rev-vdW-DF2 predicts that Cu(hfac)2 adsorbed on Al-terminated θ-CuAl2(001) precovered with 1.1 hfac per nm² (1.83 nm² cell, hfac: hexafluoroacetylacetonate) (remark: the surface itself rearranges; the layer rearranges into a higher form than its reference, and a lower one may exist) has a nearest-neighbour distance from adsorbate Cu to surface Cu of 2.42 angstrom, a nearest surface Al distance from adsorbate Cu of 2.51 angstrom, a nearest surface Al distance from adsorbate O of 1.77 angstrom, a nearest surface Al distance from adsorbate C of 2.09 angstrom, a nearest surface Al distance from adsorbate F of 2.14 angstrom and an internal Cu-O bond length of the adsorbate of 2.10 angstrom.

r2SCAN+rVV10 gives the reaction O-SiMe2(NMe2)* + iPrOH → O-SiMe2(OiPr)* + HNMe2 (co-reactant's ligand exchange; following O-H* + SiMe2(NMe2)2 → O-SiMe2(NMe2)* + HNMe2; the grafted Si is bonded to one O of the surface) on α-cristobalite SiO2(101) with 4.9 single silanols per nm² (1.63 nm² cell) a difference in zero-point energy between the transition state and the adsorbed state of -0.01 eV, a ZPE contribution to the saddle-point energy relative to the separated reactants of 0.01 eV, a ZPE contribution to the adsorption energy of the precursor state before reaction of 0.02 eV and a ΔZPE of reaction (separated reactants → separated products) of 0.02 eV.

PBEsol on r2SCAN geometries predicts that Zr impurity in cubic nickel monoaluminide (space group Pm-3m) (rich limits set by the pure elements or spontaneous vacancies, ignoring other compounds) (remark: the same calculation in r2SCAN missed its lab check; this route is in doubt) has a Ni-rich equilibrium activation enthalpy of diffusion via V_Ni, with its most stable site as the zero of energy of 6.61 eV, an equilibrium activation energy for diffusion by the Al vacancy mechanism, relative to its most stable site (Ni-rich limit) of 2.55 eV, an equilibrium activation energy for diffusion by the Ni vacancy mechanism, relative to its most stable site (Al-rich limit) of 3.25 eV and an Al-rich equilibrium activation enthalpy of diffusion via V_Al, with its most stable site as the zero of energy of 3.66 eV.

HISS predicts that a technetium dopant on a hafnium site in monoclinic hafnium oxide (space group P21/c) (net spin 0 μB at charge -3 and 1 μB at charge -4, in a metastable form at charge -3) (remark: one charge is never the lowest (negative U); a lower electronic state was found; the host also self-traps holes; such values missed their lab check) has an emission bandwidth at 0 K for hole capture by a center of charge -4 of 0.49 eV.

r2SCAN+rVV10 predicts that tetragonal (P42/nmc) HfO2 co-doped with La on 12.5% and Ti on 6.25% of the cation sites, with compensating vacancies on 3.12% of the O sites (stress-free, one quasi-random Hf26La4Ti2O62 cell) (remark: not checked against measurements; the tetragonal cell is distorted, and is tetragonal only on average) has a VRH bulk modulus of 200 GPa and a Hill average of the shear modulus, μ_H of 70 GPa.

r2SCAN-D4/SMD//B3LYP-D4 gives the reaction Si(OH)(NH2)2(NHSiH3) + H2O2 → SiH3(NH2) + Si(OH)(NH2)2(OOH) in aqueous solution (undissociated molecules at 1 mol/L in pure water, no explicit solvent) (remark: checked against only a few measurements) a Gibbs free energy of reaction at 25 °C of -26.3 kJ mol⁻¹.

HSE06 on r2SCAN geometries predicts that a Zn atom (bonded to 4 O; 3.73 Å from the defect) at interstitial H (charge -1; as a hydroxyl; nearest metals Zn at 2.4 Å, Zn at 2.4 Å, Zn at 2.5 Å, In at 2.7 Å and Ga at 2.8 Å) in am-InGaZnO4 (remark: such values missed their lab check; a learned potential made the glass; metals trap two of the electrons, and in HSE06 such forms are almost never as stable as charge +1; includes a lasting rearrangement of the glass) has a C_Q(⁶⁷Zn) of 23.7 MHz.

LAK ΔSCF on r2SCAN geometries gives a Zn atom (neighbours O at 1.90, 1.91 and 1.95 Å; H at 1.69 Å; nearest metal Zn at 2.96 Å; 1.69 Å from the defect) at an O vacancy holding one H (charge +1; as H on metal; the missing O was bonded to 2 In and 2 Zn; nearest metals Zn at 1.9 Å, In at 2.0 Å, In at 2.2 Å, Zn at 2.4 Å and Zn at 3.0 Å) in amorphous indium gallium zinc oxide with an atomic ratio of In:Ga:Zn = 5:1:6 (remark: not checked against measurements; a learned potential made the glass; without the cell's charged background, about 0.2 eV higher per unit of positive charge) a Zn 2p binding energy relative to the average for zinc in the defect-free film of 0.34 eV.

r2SCAN+rVV10 predicts that the reaction C4H7O* + H2O → butanal + OH* at a full inhibitor layer of butanal (bound by butanal → C4H7O* + ½ H2; 3.8 per nm²) on pristine Ru(0001) (1.57 nm² cell) (remark: this method missed its lab check on layers' densities and losses; includes a rearrangement of the surface) has a reaction barrier from the adsorbed state of 0.59 eV.

r2SCAN-D4//PBE0-D3(BJ) gives the gas-phase reaction Sn(NMe2)4 + NH3 → Sn(NH2)(NMe2)3 + HNMe2 (remark: not checked against measurements) a reaction enthalpy ΔH_r at T = 298 K of -0.8 kJ mol⁻¹.

HSE06 on r2SCAN+rVV10 geometries predicts that ZrO2:(Al,Ta) in the polar Pca2₁ phase, on 6.25% and 6.25% of cation sites respectively (stress-free, one quasi-random Zr28Al2Ta2O64 cell, uniform polarization reversal through the tetragonal structure) (remark: not checked against measurements) has an activation barrier for ferroelectric switching of 24.4 meV per formula unit.

r2SCAN predicts that S at a vacancy trap site in cubic iridium (space group Fm-3m) (S next to 8 Ir, including the vacancy's formation, S taken from S2 gas) (remark: not checked against measurements) has a dissolution energy neglecting zero-point vibrations of 1.89 eV and a dissolution energy including zero-point vibrational energy of 1.91 eV.